First-principles data

With DFT-PBEsol, we obtain for a Pd(Ni) center (6-fold site) in YbNi4B (P6/mmm) (1/24 substitution) a lattice constant a of 4.922 Å, a lattice constant c of 6.861 Å, a mean distance from the doped site to its 6 nearest neighbours of 2.512 Å and a change in volume per atom of 1.240 %.
With DFT-r2SCAN, we obtain for Cu2GaAlO4 (Pmma) a lattice constant a of 11.37 Å, a lattice constant b of 2.904 Å and a lattice constant c of 5.042 Å.
Calculations on a Ti(Bi) center (next to 3 Bi) in sulphotsumoite (Bi3Te2S) (1/18 substitution) with r2SCAN+D3(BJ) yield a lattice constant a of 4.315 Å, a lattice constant c of 23.35 Å, a mean distance from the doped site to its 3 nearest neighbours of 2.911 Å and a change in volume per atom of -2.218 %.
Calculations on Au4Cu4Ge (I4/mmm) with DFT-r2SCAN yield a lattice constant a of 8.436 Å, a lattice constant c of 3.788 Å, a density of 13.73 g/cm³, a mean distance to the nearest neighbour of 2.633 Å and a shortest distance between two atoms of 2.513 Å.
Calculations on Sb substituting for Pb in PbZn3S4 (P-43m) (1 in 4) with DFT-r2SCAN yield a lattice constant a of 5.684 Å, a mean distance from the doped site to its 4 nearest neighbours of 2.676 Å and a change in volume per atom of -0.463 %.
With DFT-r2SCAN, we obtain for In2GaAl3Sb6 (Pmm2) a lattice constant a of 4.449 Å, a lattice constant b of 13.35 Å and a lattice constant c of 6.293 Å.
With DFT-r2SCAN, we obtain for Cd substituting for In (site 2 of 4) in Ni6CuIn5 (P-6m2) (1 in 15) a lattice constant a of 5.158 Å, a lattice constant c of 8.504 Å, a mean distance from the doped site to its 6 nearest neighbours of 2.628 Å and a change in volume per atom of -0.103 %.
Calculations on a Ca(Mg) center in MgZn2O3 (C222_1) (1/8 substitution) with DFT-r2SCAN yield a lattice constant a of 4.557 Å, a lattice constant b of 13.76 Å, a lattice constant c of 4.589 Å, a mean distance from the doped site to its 4 nearest neighbours of 2.195 Å and a change in volume per atom of 1.579 %.
With DFT-r2SCAN, we obtain for a N(S) center (6-fold site) in Ca3Sc3ZnS8 (R-3m) (1/16 substitution) a lattice constant a of 7.475 Å, a lattice constant c of 19.01 Å, a mean distance from the doped site to its 6 nearest neighbours of 2.508 Å and a change in volume per atom of -2.333 %.
Calculations on RhCu2In (P4/mmm) with DFT-r2SCAN yield a lattice constant a of 3.792 Å and a lattice constant c of 3.946 Å.
Calculations on a Ta(Nb) center (site 2 of 4) in Nb4MoCN4 (P3m1) (1/16 substitution) with DFT-r2SCAN yield a lattice constant a of 2.945 Å, a lattice constant c of 14.35 Å, a mean distance from the doped site to its 6 nearest neighbours of 2.211 Å and a change in volume per atom of -0.030 %.
Calculations on C substituting for N in GaAlNSb (Cc) (1 in 8) with DFT-r2SCAN yield a lattice constant a of 7.546 Å, a lattice constant b of 7.528 Å, a lattice constant c of 6.301 Å, a mean distance from the doped site to its 4 nearest neighbours of 1.997 Å and a change in volume per atom of 0.705 %.
With DFT-HSE06, we obtain for Mg11PbGe12O36 (C2) a lattice constant a of 15.59 Å, a lattice constant b of 9.153 Å and a lattice constant c of 10.09 Å.
With DFT-r2SCAN, we obtain for a Ni(Co) center in Mn2CoB2 (Cmmm) (1/6 substitution) a lattice constant a of 2.936 Å, a lattice constant b of 10.56 Å, a lattice constant c of 2.976 Å, a mean distance from the doped site to its 2 nearest neighbours of 2.144 Å and a change in volume per atom of 0.562 %.
With DFT-r2SCAN, we obtain for Fe substituting for Ga (next to 6 Ga and 6 Ti) in Ti3TaGa2N2 (P3m1) (1 in 8) a lattice constant a of 2.999 Å, a lattice constant c of 13.43 Å, a mean distance from the doped site to its 12 nearest neighbours of 2.877 Å and a change in volume per atom of -0.176 %.
Calculations on Zn substituting for Sn (site 2 of 2) in AgSn4Sb5 (I4/mmm) (1 in 20) with DFT-r2SCAN (remark: doubtful: the cells may differ in a second way, such as a distortion that only some of them made, so their differences needn't come from the stated change) yield a lattice constant a of 4.301 Å, a lattice constant c of 29.96 Å and a change in volume per atom of -0.429 %.